Crystal  Case  Functional  Remark  Triplet energy relative to the singlet [eV]
free-standing (011) slab of polar orthorhombic (Pca21) HfO₂ with 8 cation layers  polar axis c, with 3 × (O added as a peroxide) on each face per 37 Å² cell  r²SCAN+rVV10  not checked against measurements; rough  3.5